Calculated properties

scandia (R-3c, #167), Be at an interstitial site (Be(i)) by r²SCAN -> excess volume of the cell with one added Be atom over the pristine cell 9.2 Å^3, change in total magnetic moment of the cell on adding one Be atom 0.00 Bohr magnetons
HgZn15O16 (Cm) by r²SCANh -> calculated VBM–CBM gap 1.7 eV
CdI2-type germanium diiodide by rev-vdW-DF2 -> magnetization M 0.0 Bohr magnetons per atom
Bi2GeS4 (R-3m, #166) by r²SCAN+rVV10 -> atomic volume 24 Å^3/atom
NaScTe2 (R-3m, #166) by r²SCAN+rVV10 -> formation energy -1.4 eV/atom
K2SiAs2 (Ibam, #72) by HSE -> calculated VBM–CBM gap 1.7 eV
SrWN3 (P1, #1) by r²SCAN -> ρ 7.25 g/cc, E_compound − E_competing phases 53 meV per atom, cohesive energy (E_coh) 5.64 eV/atom
MgNi2O4 (I4_1/amd, #141) by r²SCAN+U -> formation energy -1.6 eV/atom
Na3Ni2SbO6 (C2/m) by r²SCAN -> calculated VBM–CBM gap 2.6 eV
Zr3SnO8 (P1, #1) by the study of doping limits (r²SCAN, against HSE06's band edges) -> Fermi-level limit for hole doping, measured upward from the top of the valence band 1.23 eV, upper limit of the Fermi level under n-type doping, measured down from the CBM 0.68 eV
Cu3AsTe4 (I-42m, #121) by GGA-PBEsol -> shear modulus of elasticity 20 GPa, elastic modulus 54 GPa
KAuO (I4/mmm, #139) by r²SCAN+U -> atomic volume 22 Å^3/atom
barium metatantalate (Imma, #74) by r²SCAN -> formation energy -3.2 eV/atom
Hf3CBi (010) surface (Cmcm, #63) by r²SCAN -> vacuum work function 4.1 eV
α-vanadium(V) oxide (Pmmn, #59), element: O by r²SCAN+U -> formation energy of a surface O vacancy 1.89 eV
Nd3Au3Sb4 (211) surface (I-43d, #220) by r²SCAN+rVV10 -> γ_surf 1.2 J m-2